DFT results

When a C atom (bonded to 3 H and C; one of 2 alike) of intact adsorbed SiH3(NEt2) on OH-terminated m-HfO2(-111) (terminal OH: 2.3 nm⁻², bridging OH: 2.3 nm⁻²) (coverage 0.76 per nm²) is calculated with HSE06 ΔSCF on r²SCAN+rVV10 geometries (remark: its lab check passed, but had no case like this), the C 1s binding energy (referenced to the vacuum level of the adsorbate-free surface, calibrated to one measured line) is 289.55 eV.

When a C atom (in C3H9OSi; bonded to 2 H, O and C) of the adsorbed product of the step O-H* + SiHMe(OEt)2 → O-SiHMe(OEt)* + EtOH on amorphous SiO2 surface with OH at an areal density of 4.1 nm⁻² (coverage 0.69 per nm²) is calculated with r²SCAN ΔSCF on r²SCAN+rVV10 geometries (remark: its lab check passed, but had no case like this; one small patch, and a learned potential made the glass; the surface is metastable, as it has a lower form; the product may have lower forms), the C 1s binding energy (referenced to the vacuum level of the adsorbate-free surface, calibrated to one measured line) is 292.14 eV.

We ran PBEsol ΔSCF on r²SCAN+rVV10 geometries on a C atom (in C6H17HfN2O; bonded to 3 H and C; one of 2 alike) of the adsorbed product of the step O-Hf(NEtMe)3* + H2O → O-Hf(NEtMe)2(OH)* + HNEtMe (earlier: Hf(NEtMe)4 binds at O-H and loses NEtMe as HNEtMe) on hydroxylated monoclinic ZrO2(001), with 7.5 bridging OH per nm² (coverage 0.93 per nm²) (remark: its lab check passed, but had no case like this; the product may have lower forms) and found that its C 1s binding energy (referenced to the vacuum level of the adsorbate-free surface, calibrated to one measured line) is 289.45 eV.

We ran r²SCAN ΔSCF on r²SCAN+rVV10 geometries on a C atom (in a molecule with no bond to the surface; bonded to 3 H and C; one of 6 alike) of intact adsorbed 2,2,6,6-tetramethyl-3,5-heptanedione (enol) on β-Si3N4(0001) with 6.0 NH2 and 6.0 NH per nm² (coverage 0.67 per nm²) (remark: its lab check passed, but had no case like this) and found that its C 1s binding energy (referenced to the vacuum level of the adsorbate-free surface, calibrated to one measured line) is 289.20 eV.

We ran PBEsol ΔSCF on r²SCAN+rVV10 geometries on a C atom (bonded to 3 H and C; one of 4 alike) of intact adsorbed Zr(NEtMe)4 on bare Cu(111) surface (coverage 0.67 per nm²) (remark: its lab check passed, but had no case like this; the hole is probably overscreened in this small cell; a charge-transfer final state, so the main line may lie higher) and found that its C 1s binding energy (referenced to the Fermi level, calibrated to one measured line) is 285.61 eV.

We ran r²SCAN ΔSCF on r²SCAN+rVV10 geometries on a C atom (in C2F3O2; bonded to 3 F and C) of reacted CF3COOH (split into C2F3O2 (on Cu) and H (on O)) on bare Cu2O(111) (coverage 0.81 per nm²) (remark: its lab check passed, but had no case like this; another termination may be more stable; the surface is metastable, as it has a lower form; includes a rearrangement of the slab; other products may be lower; less sure, as electrons probably drifted into a level that the hole pulls down) and found that its C 1s binding energy (referenced to the vacuum level of the adsorbate-free surface, calibrated to one measured line) is 297.02 eV.

We ran r²SCAN ΔSCF on r²SCAN+rVV10 geometries on a C atom (in C8H20N2Si; bonded to 2 H, N and C; C-N 1.49 Å, C-C 1.52 Å) of reacted SiH2(NEt2)2 (split into C8H21N2Si (on Mo) and H (on Mo)) on bare Mo(110) surface (coverage 0.65 per nm²) (remark: its lab check passed, but had no case like this; other products may be lower) and found that its C 1s binding energy (referenced to the Fermi level, calibrated to one measured line) is 285.91 eV.